Calculated properties

TaN(100) (cubic, clean, distorted), surface Ta atom (bonded to 5 N, and to O of the adsorbate; 0.6 Å below the adsorbate-free surface's top heavy atom; one of 2 alike) beside intact adsorbed EtCOOH, coverage = 0.65/nm2
functional: RPBE ΔSCF on r²SCAN+rVV10 geometries
remark: its lab check passed, but had no case like this; the thin slab distorts; the surface is metastable, as it has a lower form; the slab is probably too thin, so it may be 0.4 eV off; its calibration, in a metal, may not carry over; at best metastable, as a reacted form is lower
core-level Ta 4f7/2 binding energy (from the Fermi level, calibrated to one measured line): 23.76 eV

α-gallium mononitride, complex of a Li atom occupying a Ga lattice site and a Sc atom occupying a Ga lattice site, charge -2, Cs symmetry, local vibrational mode: the highest of 9, mostly of atoms other than the defect's Li
functional: DFT (r2SCAN)
remark: may lie within the host's longitudinal optical band
share of the mode's kinetic energy (on an N 2.03 Å from the defect's Li): 0.24
share of the mode's kinetic energy (on an N 2.01 Å from the defect's Li, the higher in share of 2 such): 0.22
share of the mode's kinetic energy (on an N 2.01 Å from the defect's Li, the lower in share of 2 such): 0.18
share of the mode's kinetic energy (on a nearby Sc): 0.03

the reaction N(CH3)2* → CH3NCH2* + H* on Si-terminated NbSi2(10-12) precovered with 13.7 Si per nm², 1.53 nm² cell
functional: r²SCAN+rVV10//rev-vdW-DF2
remark: the same calculation in rev-vdW-DF2 missed its lab check on clean surfaces' barriers; the surface itself rearranges; the layer rearranges into a higher form than its reference, and a lower one may exist; the layer has a lower arrangement that the search missed
activation barrier from the adsorbed reactant: 1.27 eV

ZrO2/SiO2 on Si(001), O atom (bonded to 2 Si at 1.64 to 1.66 Å with an angle of 142°; 3.2 Å from the defect's centre; at the Si/SiO2 interface at the channel's upper face) at interstitial H (charge -1; 2.8 Å into the amorphous SiO2 from the Si/SiO2 interface at the channel's upper face) in a stack
functional: HSE06 ΔSCF
remark: atoms' shifts narrowly missed their lab check; one small model of the interface; atoms move off their sites
core-level O 1s binding-energy shift (relative to the same atom without the defect): -0.11 eV

lone scandium atom on a free-standing one-layer 1T-PtS2 membrane with one missing S atom in the top face, deposited from above, final relaxed position, 47 atoms in the periodic sheet
functional: HSE06+rVV10 on r²SCAN+rVV10 geometries
highest filled level relative to the vacuum (on the atom's side): -5.89 eV
lowest empty level relative to the vacuum (on the atom's side): -5.49 eV

reaction Hf(N(CH3)2)3(Cp)* → Hf(N(CH3)2)2(Cp)* + N(CH3)2* on Hf/N-terminated HfN(100)
functional: r²SCAN+rVV10//rev-vdW-DF2
remark: the same calculation in rev-vdW-DF2 missed its lab check; only an estimate, as no saddle converged; the top lies below the separated reactants or products
activation barrier from the adsorbed reactant: -0.02 eV
energy of the transition state relative to the gas-phase reactant: -3.01 eV

cubic gallium monophosphide, complex of a Mg atom occupying a Ga lattice site and an O atom occupying a P lattice site, charge state -1, Cs symmetry
functional: DFT (r2SCAN)
mean distance from O to 2 Ga neighbours (for the defect's O, 64-site cell, one k-point): 1.945 Å
bond length Mg-O (at the defect, 64-site cell, one k-point): 2.005 Å
net spin moment: 1 μB

RuCl4(ads) on RuAl(100) (Al-term., 6.5 CH3/nm² preadsorbed), surface cell area 1.07 nm²
functional: r²SCAN+rVV10//rev-vdW-DF2
remark: the same calculation in rev-vdW-DF2 missed its lab check on clean surfaces; the layer rearranges into a higher form than its reference, and a lower one may exist; may be bound too weakly, as this method favours another spin
adsorption energy (negative if bound): -2.94 eV
change in adsorption energy from the clean surface (positive if weaker): 4.10 eV

amorphous GeSe, one H2 molecule, at one cell's lowest site, centred 2.91 Å from the nearest atom of the undisturbed glass, closest contact H to Se 2.75 Å, at rest
functional: r²SCAN+rVV10
remark: a learned potential made the glass
harmonic wavenumber of the guest with the glass held still (highest mode): 4290 cm-1
harmonic wavenumber of the guest with the glass held still (2nd highest mode): 380 cm-1
harmonic wavenumber of the guest with the glass held still (3rd highest mode): 290 cm-1
harmonic wavenumber of the guest with the glass held still (4th highest mode): 250 cm-1
harmonic wavenumber of the guest with the glass held still (5th highest mode): 240 cm-1
harmonic wavenumber of the guest with the glass held still (6th highest mode): 140 cm-1

a shorted capacitor of wurtzite AlN (0001) between Pt(111) electrodes, 8 cation planes thick, fcc Pt strained to fit the film, abrupt single-domain model, with 1/3 N added for each outermost cation at its top interface, polarized toward the top interface
functional: r²SCAN+rVV10
remark: not checked against measurements; an electrode reconstructed; an electrode reconstructed in the reference capacitor; includes any change in the interface's reconstruction
energy change from the stoichiometric interface (relative to N2 at 0 K, uncorrected): 0.98 eV per N added

fluorine-passivated wurtzite ZnO(10-10) with 11.9 fluorine atoms per nm², ligand transfer F* + MoO2Cl2 → Cl* + MoO2FCl, which hands Cl to a top Zn atom (originally bonded to 4 F and 1 O), 1.34 nm² surface cell
functional: RPBE//r²SCAN+rVV10
remark: r2SCAN+rVV10 missed its lab check on barriers; a lower path may exist; a more strongly bound state lies off this path; includes a rearrangement after desorption; other bonds change too; the surface is metastable, as it has a lower form
overall barrier (largest rise from any state to a later one, desorption included): 0.83 eV

β-Si3N4(0001) with 6.0 F and 6.0 NH per nm², N atom (in C2H6N; bonded to 2 C, and to Si of the surface) of reacted Zr(NMe2)4 (split into C6H18FN3Zr (with F from the slab, with no bond to the surface) and C2H6N (on Si)), coverage 0.67 per nm²
functional: r²SCAN ΔSCF on r²SCAN+rVV10 geometries
remark: its lab check passed, but had no case like this; other products may be lower
core-level N 1s binding energy (from the vacuum level of the adsorbate-free surface, calibrated to one measured line): 403.80 eV
core-level N 1s binding-energy shift (relative to the substrate's own line): 1.08 eV
initial-state part of the N 1s shift (relative to the substrate's own line): 0.69 eV
final-state (screening) part of the N 1s shift (relative to the substrate's own line): 0.39 eV

Ni2Si (dinickel silicide) (Pnma, No. 62), Co diffusing by the vacancy mechanism, Ni sublattice, paired with V_Ni, lattice parameters b < a < c
functional: RPBE on r²SCAN geometries
magnetic moment of Co (at the transition state): 0.14 μB

Pd2Si (P-62m), Be migration by the vacancy mechanism, on Pd's site, paired with a vacancy of Pd, rich limits set by the pure elements or spontaneous vacancies, ignoring other compounds
functional: RPBE on r²SCAN geometries
remark: the same calculation in r2SCAN missed its lab check; the whole cell distorts, so it may depend on the cell's size; diffusion in real samples may be far faster
activation energy of diffusion with equilibrium vacancies (Pd-rich): 2.21 eV
activation energy of diffusion with equilibrium vacancies (Si-rich): 1.21 eV

amorphous mixed oxide of indium, gallium and zinc in the atomic proportions 2:2:1, In atom (bonded to 6 O; 3.90 Å from the defect) at interstitial H (charge +1; as a hydroxyl; nearest metals In at 2.7 Å, Zn at 2.9 Å, In at 3.0 Å, Zn at 3.0 Å and In at 3.0 Å)
functional: LAK on r²SCAN geometries
remark: such values missed their lab check, which had only other elements; a learned potential made the glass; includes a lasting rearrangement of the glass; the sign means little, as η is near 1
quadrupole coupling C_Q of ¹¹⁵In: 210 MHz

one N2 molecule on free-standing monolayer 1H-WS2 with two S vacancies, one in each face at the closest possible separation
functional: RPBE-D3(0) on r²SCAN+rVV10 geometries
remark: r2SCAN+rVV10 missed its lab check on the few such cases measured; one such state, which may not be the lowest
energy relative to the free gas (dissociated and chemisorbed): -1.83 eV

the reaction MoCp(CO)2(NO)* → Mo(CO)2(NO)* + (Cp)* on Mo(110) precovered with 4.6 NH per nm², 1.75 nm² cell
functional: optB88-vdW//rev-vdW-DF2
remark: the same calculation in rev-vdW-DF2 missed its lab check on clean surfaces' barriers; the barrier may be far too high, as the path may not begin at the reactant's lowest pose; DFT didn't follow the whole path
energy of the transition state relative to the gas-phase reactant: -2.63 eV

bixbyite In2O3 (Ia-3), Mo on In's site next to N on O's site, charge +1, spin 1/2, on the In site with 6 O at a mean 2.19 Å, about C1 symmetry, nucleus: In with 6 O at 2.12 to 2.24 Å, 3.95 Å from the atom with the most spin
functional: DD-PBE0 on HSE06 geometries
quadrupole coupling eQVzz/h of ¹¹⁵In: -123 MHz
net spin on the atom (in its Voronoi cell): 0.003 electrons

gaseous Mg(tBu)2, name: bis(tert-butyl)magnesium
functional: G0W0@ωB97X-D3(BJ)//ωB97X-D3(BJ)
remark: not checked against measurements
binding energy of occupied level 2 (counted from the highest, with levels of like energy grouped): 8.8 eV
binding energy of occupied level 3 (counted from the highest, with levels of like energy grouped): 11.4 eV
binding energy of occupied level 4 (counted from the highest, with levels of like energy grouped): 12.9 eV
binding energy of occupied level 5 (counted from the highest, with levels of like energy grouped): 13.3 eV
binding energy of occupied level 6 (counted from the highest, with levels of like energy grouped): 14.7 eV
binding energy of occupied level 7 (counted from the highest, with levels of like energy grouped): 15.1 eV

non-crystalline Ga-Zn oxide of metal composition Ga:Zn = 1:5, O atom (bonded to 1 Ga and 2 Zn; to 1 Ga and 3 Zn without the defect; 3.16 Å from the defect) at an O vacancy (charge +2; the missing O was bonded to 1 Ga and 3 Zn; nearest metals Zn at 2.3 Å, Zn at 2.4 Å, Zn at 2.5 Å, Ga at 3.1 Å and Zn at 3.4 Å)
functional: DFT (r2SCAN)
remark: not checked against measurements; a learned potential made the glass; includes a lasting rearrangement of the glass; without the cell's charged background, about 0.2 eV higher per unit of positive charge; with the core hole its sign may differ
initial-state O 1s binding-energy shift (relative to its element's mean in the defect-free film): -0.44 eV
initial-state O 1s binding-energy shift (relative to the same atom without the defect): -0.78 eV

SiCl2OC(CH3)(CHC(CH3)(O))(a) → SiClOC(CH3)(CHC(CH3)(O))(a) + Cl(a) over ScSi(010) (Sc/Si-terminated, axes c < a < b)
functional: harmonic transition-state theory on rev-vdW-DF2
remark: this method missed its lab check on barriers
log10 of the forward rate constant in s⁻¹ (200 °C): 11.8
log10 of the forward rate constant in s⁻¹ (300 °C): 12.0
log10 of the forward rate constant in s⁻¹ (400 °C): 12.2
log10 of the backward rate constant in s⁻¹ (300 °C, per site at unit coverages): 1.9

porous organosilica glass (SiCOH) with Me/Si = 2/3 (simulation cell: Si27C18O45H54), one NO molecule, at one supercell's bottleneck, with a closest N–H contact of 2.86 Å and its centre 2.99 Å from the nearest atom of the empty host
functional: r²SCAN+rVV10
remark: the glass is a bond-switching model; the search can miss sites where the gas takes an electron or reacts; a lower path may be missing; the top is approximate, as no saddle converged
length of the hop over the barrier: 1.4 Å
largest net move of an atom of the glass in the hop over the barrier: 0.1 Å
barrier of that single hop from its shallower side (at coarser settings): 0.00 eV
barrier of that single hop from its deeper side (at coarser settings): 0.01 eV

w-aluminium nitride, Ir atom occupying an Al lattice site, charge -2, spin 1, about C3v symmetry, nucleus: Al with 4 N at 1.82 to 1.91 Å, 3.48 Å from the atom with the most spin, mean of 3 alike
functional: r²SCAN on HSE06 geometries
quadrupole coupling eQVzz/h of ²⁷Al: -5.45 MHz
net spin on the atom (in its Voronoi cell): 0.004 electrons

α-cristobalite SiO2(101) surface with 4.9 single silanol groups per nm², band of the antisymmetric Si-C stretch of CH3 bonded to Si (mixed with the motion of the slab's own bonds; rock of CH3 bonded to Si; 2 modes per cell) at the reacting site before the step O-SiMe3* + AlMe3 → O-AlMe2* + SiMe4 (earlier: SiMe3(NMe2) binds at O-H and loses NMe2 as HNMe2), cell area 1.6 nm²
functional: r²SCAN+rVV10
remark: less sure, as it couples to atoms that were held
share of the named motion in the band: 27 %

aqueous Al-N scission with HF as the etching species (Al(OH)2(H2O)-NH2 cluster for AlN), pathway with the entering group first bound to the metal, at 1 M etchant with 3 more explicit waters
functional: PBE0-D3(BJ)/SMD//B3LYP-D4
remark: this method missed its lab check; includes the metal's uptake of water; the metal may hold too few waters
Gibbs energy of the reactant complex relative to the separated reactants (25 °C): -0.7 kJ/mol
Gibbs energy of the first transition state relative to the separated reactants (Al-F forms and H transfer, 25 °C): 22.5 kJ/mol
Gibbs energy of the intermediate relative to the separated reactants (with the bond whole and a new group other than water on the metal, 25 °C): -32.3 kJ/mol
Gibbs energy of the second transition state relative to the separated reactants (Al-N breaks, 25 °C): -1.6 kJ/mol
Gibbs energy of the product complex relative to the separated reactants (25 °C): -50.1 kJ/mol

vitreous La2O3, reaction La-O + NH3 → La-NH2 + H-O of one molecule with one La-O bond, one representative bond of length 2.36 Å between the attacked La (bound to 6 O) and the departing O (bound to 4 La, at 100°, 120° and 133° to the bond)
functional: PBE0-D3(BJ) on r²SCAN+rVV10 geometries
remark: the same calculation in r2SCAN+rVV10 missed its lab check on reaction energies; a learned potential made the glass; other bonds change too; the search is unsure in glasses with a metal; the attacked bond doesn't fully break
reaction energy (from the free gas and the empty glass, negative if favourable): 0.40 eV

a single Ag adatom on hydroxylated α-Al2O3(0001), with 15.3 bridging OH per nm²
functional: DFT (PBEsol)
remark: the same calculation in r2SCAN+rVV10 missed its lab check on metal adatoms
adsorption energy from the free atom (negative if bound): -0.453 eV
adsorption energy from the free atom, in one structure with a surface group's bond to H opened: 0.570 eV

polar orthorhombic (Pca21) ZrO2 with La on 12.5% of the cation sites and W on 6.25% of the cation sites, stress-free, one quasi-random Zr26La4W2O64 cell, single domain, axis 1 the long one and 3 along the polarization as counted from fluorite
functional: hybrid DFT (HSE06)
remark: not checked against measurements
piezoelectric constant d33: -5.8 pm/V
piezoelectric constant d31: -18.5 pm/V
piezoelectric constant d32: 2.7 pm/V
piezoelectric constant d15: -11.6 pm/V
piezoelectric constant d24: 1.0 pm/V
piezoelectric constant d33,f of a clamped film (along c): -7.25 pm/V

CCH2CHCCCHCHC(a) → CH2CHCCCHCHC(a) + C(a) on the iridium (100) surface
functional: rev-vdW-DF2
C-C distance in the transition state (breaking bond): 2.00 Å
magnitude of the transition state's imaginary frequency (rigid slab): 420 cm-1
net Bader charge on the adsorbate in the transition state: -1.06 e
zero-point correction to the forward barrier: -0.07 eV

polar orthorhombic HfO2 (space group Pca2_1) with 3.12% of the cations replaced by Ba and 6.25% by Nb, fully relaxed at zero stress, one Hf29Nb2BaO64 special quasirandom structure, uniform switching path that exchanges the polar and spacer layers
functional: DFT (r2SCAN)
remark: not checked against measurements
energy of the reversed state relative to the start, with the dopants left in place: -1.7 meV per formula unit
spontaneous polarization (half the charge switched along c): 51.5 μC/cm²

polar Pca2₁ phase of Hf0.75Zr0.25O2 with 12.5 cat.% La and compensating vacancies on 3.12% of O sites, cell relaxed to zero stress, single Hf21Zr7La4O62 SQS, all units switched together through Pbcm, oxygen penetrating the cation planes
functional: r²SCAN+rVV10
remark: not checked against measurements; includes an atom's hop to another site
switching barrier: 162.7 meV per formula unit
energy of the reversed state relative to the start, with the dopants left in place: 29.1 meV per formula unit
spontaneous polarization (half the charge switched along c): 68.3 μC/cm²

CdS:Al (wurtzite, P6₃mc) with Al replacing 2.78% of the Cd atoms (5.5×10²⁰ cm⁻³), periodic impurity array (q = 0), undoped r2SCAN+rVV10 latt. params., w/o SOC
functional: HSE06 on r²SCAN geometries
remark: this method missed its lab check
calculated change in the band gap on doping (between the host-like band edges): -0.076 eV